Calculated properties

Crystal; Symmetry; System; Theory; Remark; net spin moment [μB/atom]
CuAlF6; #147; (0001) biaxial strain, ε∥ = -2.4%, ε⊥ = 0; PBEsol; doubtful; 0.1